Calculated properties

r2SCAN+rVV10 gives the band of the symmetric Si-H stretch of SiH3 bonded to Ge (one mode per cell) at the reacting site after the step SiH3CH3(g) → SiH3* + CH3* (at neighbouring atoms of two dimers in one row (bare Ge and bare Ge)) on (001) face of silicon (2×1 structure, rest of the surface covered with H) (2.4 nm² cell) (remark: the product may have lower forms) a vibrational frequency in the harmonic approximation of 2197 cm⁻¹, an anharmonic wavenumber estimated from a Morse potential of 2120 cm⁻¹ and a harmonic freq. (deuterated, H → D) of 1563 cm⁻¹.
rev-vdW-DF2 gives the reaction SiFI* → SiI* + F* on Si-terminated Mo3Si(110) (remark: a lower path, on which other bonds change too, may exist; the barrier may be too low, as DFT didn't follow the whole path) a F-Si bond length in the transition state (breaking bond) of 2.14 Å, a modulus of the imaginary harmonic frequency of the transition structure on a rigid slab of 116 cm⁻¹, a net adsorbate charge at the transition state from Bader analysis of -0.79 e and a zero-point vibrational energy correction to the forward reaction barrier of -0.03 eV.